DFT-PBE gives Bi_Si (site 1 of 2) in trigonal ordered Ba0.5Sr0.5Si2 [P-3m1] (sublattice concentration 1/16) a lattice constant a of 4.091 Å, a lattice constant c of 10.56 Å, a mean distance from the doped site to its 3 nearest neighbours of 2.772 Å and a change in volume per atom of 3.938 %. DFT-PBEsol predicts that orthorhombic FeCoB2 [Pmc21] has a lattice constant a of 3.007 Å, a lattice constant b of 3.904 Å, a lattice constant c of 5.190 Å, a density of 7.436 g/cm³, a mean distance to the nearest neighbour of 1.950 Å and a shortest distance between two atoms of 1.823 Å.